Computed values

## a-InGaZnO<sub>4</sub> (cooling rate 270 K/ps), In atom (bonded to 6 O at 2.02 to 2.45 Å), defect-free, quenched sample 3
r2SCAN results
remark: such values missed their lab check, which had only other elements; a learned potential made the glass
¹¹⁵In quadrupole coupling C_Q (eQV_zz/h): 357 MHz
electric-field-gradient (EFG) asymmetry η: 0.82